| Formula | Space group | Theory | min. optical phonon freq. at Γ (imag. as negative) [cm-1] |
|---|---|---|---|
| LiBiO2 | P-6m2, hexagonal | PBE+D3(BJ) | -40.49 |